Simulation summary

CsNa2PuCl6 (R3) | r2SCAN+U | Pu–Cl nearest-neighbor distance: 2.74 angstrom | Na–Cl nearest-neighbor distance: 2.75 angstrom | Cs–Cl nearest-neighbor distance: 3.37 angstrom
Sc3NiAl3Si2 (P-62m) | r²SCAN | Ni–Al nearest-neighbor distance: 2.52 angstrom | Al–Si nearest-neighbor distance: 2.56 angstrom | Sc–Ni nearest-neighbor distance: 2.69 angstrom
CoLi4O4 (P-1, triclinic) | r2SCAN+U | Co–O nearest-neighbor distance: 1.77 angstrom | Li–O nearest-neighbor distance: 1.94 angstrom
K2BaCeF8 (I-4m2) | r²SCAN | Ce–F nearest-neighbor distance: 2.29 angstrom | Ba–F nearest-neighbor distance: 2.65 angstrom | K–F nearest-neighbor distance: 2.68 angstrom
Al2CuPd4Y (R-3m, rhombohedral) | r²SCAN | Pd–Cu nearest-neighbor distance: 2.48 angstrom | Pd–Al nearest-neighbor distance: 2.59 angstrom | Y–Pd nearest-neighbor distance: 2.95 angstrom
F8Fr2Mg3 (C2/m, monoclinic) | r²SCAN | Mg–F nearest-neighbor distance: 1.97 angstrom | Fr–F nearest-neighbor distance: 2.87 angstrom
Cs3FeO3 (P2_1/c, monoclinic) | r2SCAN+U | Fe–O nearest-neighbor distance: 1.86 angstrom | Cs–O nearest-neighbor distance: 2.84 angstrom
Hf4Mg2Zr (Cmmm, orthorhombic) | r²SCAN | dNN(Hf–Hf): 3.08 angstrom | dNN(Mg–Mg): 3.10 angstrom | dNN(Zr–Zr): 3.10 angstrom
AuSb4U2 (P-4m2, tetragonal) | r2SCAN+rVV10 | Au–Sb nearest-neighbor distance: 2.73 angstrom | dNN(Sb–Sb): 3.10 angstrom | U–Sb nearest-neighbor distance: 3.19 angstrom
Ni2Pd4Cu (P1) | r²SCAN | Ni–Pd nearest-neighbor distance: 2.55 angstrom | dNN(Ni–Ni): 2.57 angstrom | Pd–Cu nearest-neighbor distance: 2.60 angstrom
C2OSc6 (C2/m, monoclinic) | r²SCAN | Sc–C nearest-neighbor distance: 2.21 angstrom | Sc–O nearest-neighbor distance: 2.25 angstrom
Ba2CuMoO6 (C2/m, monoclinic) | r²SCAN | Mo–O nearest-neighbor distance: 1.91 angstrom | Cu–O nearest-neighbor distance: 1.95 angstrom | Ba–O nearest-neighbor distance: 2.70 angstrom